First-principles data

formula	space group	system	method	remark	result
m-HfO₂	-	vacancy–Ti defect pair (V_O–Ti_Hf), charge +1, spin 1/2, on the O site with 3 Hf at a mean 2.08 Å, about C1 symmetry, nucleus: Hf with 6 O at 2.00 to 2.21 Å, 3.56 Å from the atom with the most spin	HSE06 hybrid DFT	-	N↑ − N↓ in the atom's Voronoi cell 0.016 electrons; d contribution to the site's PAW-sphere spin magnetisation 0.010 electrons
diamond cubic Si	Fd-3m	substitutional Te atom (Te_Si), charge +1, spin 1/2, about Td symmetry, nucleus: Te with 4 Si at 2.64 to 2.65 Å, part of the defect, 2.64 Å from the atom with the most spin	HSE06 hybrid DFT	probably depends on the cell's size; sensitive to the k-mesh	N↑ − N↓ in the atom's Voronoi cell 0.015 electrons; l = 0 projected spin population in the atom's PAW sphere 0.046 electrons; p-orbital spin population in the atom's PAW sphere -0.025 electrons; d contribution to the site's PAW-sphere spin magnetisation 0.001 electrons
low quartz (SiO₂)	-	vacancy–C defect pair (V_O–C_Si), charge -1, spin 1/2, about C1 symmetry, nucleus: Si with 3 O at 1.61 to 1.65 Å and 1 C at 1.87 Å, 1.87 Å from the atom with the most spin	PBEsol on HSE06 geometries	-	N↑ − N↓ in the atom's Voronoi cell 0.057 electrons
4H-SiC	P63mc	interstitial C, 4H polytype, charge -1, spin 1/2, about Cs symmetry, nucleus: Si with 4 C at 1.78 to 1.90 Å, 1.78 Å from the atom with the most spin, the higher in isotropic coupling's size of 2 such	DD-PBE0 on HSE06 geometries	-	N↑ − N↓ in the atom's Voronoi cell 0.018 electrons